Calculated properties

| crystal | space group | theory | net spin moment [μB per atom] |
|---|---|---|---|
| rhombohedral Ca2ScNi9 | R-3m | r2SCAN | 0.22 |